Computed values

formula, system, theory, remark, molecular adsorption energy (negative if bound) [eV]
methylated a-SiO2 (SiOCH model) with 2.8 Si-CH3 and 1.4 OH per nm², "pyrrole adsorbed, 1.45 nm² of surface per supercell", r2SCAN+rVV10, not checked against measurements; one patch of a glass that a learned potential made; the slab may have a lower form, -0.69
amorphous Al2O3 with 7.2 OH/nm², "MoO2Cl2 adsorbed on a full inhibitor layer of hexanethiol (bound by HexSH + OH* → C6H13S* + H2O; 4.5 per nm²), less one molecule per cell,, 1.11 nm² of surface per supercell", rev-vdW-DF2//r2SCAN+rVV10, not checked against measurements; includes a rearrangement of the surface; one patch of a glass that a learned potential made; the slab has a lower form, -0.40
a-Si3N4 with 4.3 NH2/nm² and 4.3 NH/nm², "MoCl5 adsorbed on a full inhibitor layer of 1,2,4-triazole (bound by triazole + NH2* → C2H2N3* + NH3; 3.4 per nm²), less one molecule per cell,, 1.16 nm² of surface per supercell", HSE06-D3(BJ)//r2SCAN+rVV10, not checked against measurements; one patch of a glass that a learned potential made; the slab has a lower form, -1.69
bare Ru(0001), "trimethoxy(propyl)silane adsorbed, 1.01 nm² cell", r2SCAN+rVV10, -, -1.86
bare W(110), "bis(tert-butylimido)bis(dimethylamido)molybdenum adsorbed on a full inhibitor layer of butanethiol (bound by BuSH → C4H9* + S* + ½ H2; 2.7 per nm²), 1.48 nm² cell", rev-vdW-DF2//r2SCAN+rVV10, "not checked against measurements; the inhibitors move aside, over an unknown barrier", -0.74
bare (110) face of molybdenum, "dicarbonyl(methylcyclopentadienyl)(nitrosyl)molybdenum adsorbed on a full inhibitor layer of (dimethylamino)trimethylsilane (bound by SiMe3(NMe2) → SiC5H14N* + ½ H2; 2.0 per nm²), less one molecule per cell,, 1.54 nm² of surface per supercell", r2SCAN+rVV10, not checked against measurements; the adsorbed molecule has taken so much charge that it has all but reacted, -6.87
"Si(100)-(2×1), with one H on each dimer atom", "tricarbonyl(2,3-dimethylbutadiene)ruthenium adsorbed, 1.18 nm² cell", HSE06-D3(BJ)//r2SCAN+rVV10, not checked against measurements, -0.68
bare (111) face of copper, "H2 adsorbed, 0.88 nm² of surface per supercell", r2SCAN+rVV10, -, -0.04